1. Mo(110)-(2×1) with 0.5 ML of O in threefold hollow sites, C atom (in C8H10O2Ru; bonded to 2 H, C and Ru; one of 2 alike) of reacted tricarbonyl(2,3-dimethylbutadiene)ruthenium (split into C8H10O2Ru (on Mo and O) and CO (on Mo)), 0.89 nm⁻² coverage: r²SCAN on r²SCAN+rVV10 geometries (remark: other products may be lower) Bader atomic charge q(C) in the electronic ground state -0.15 e, Bader atomic charge q(C) in the core-hole final state, hole charge counted -1.24 e, Bader electrons gained by the adsorbate upon core-hole creation (overestimates the charge transfer) 0.84, full span of initial-state C 1s XPS shifts within the set of like atoms (highest − lowest) 0.30 eV
2. low-density a-InGaZnO₄ model with ρ = 5.53 g·cm⁻³, O atom (neighbours Zn at 1.87 Å (which has 3 O), Zn at 2.02 Å (4 O), In at 2.13 Å (6 O); 2.38 Å from the defect) with the most spin in its sphere at interstitial H (charge 0; as H on metal; nearest metals Zn at 1.7 Å, Zn at 1.8 Å, Ga at 2.6 Å, Ga at 3.3 Å and Zn at 3.3 Å): LAK on r²SCAN geometries (remark: a learned potential made the glass; this form is never the stable one in HSE06) A_iso(¹⁷O) -61.0 MHz, smallest-magnitude principal value of the ¹⁷O hyperfine tensor -14.0 MHz, intermediate-magnitude principal value of the ¹⁷O hyperfine tensor -15.0 MHz, largest-magnitude ¹⁷O A-tensor principal component -155 MHz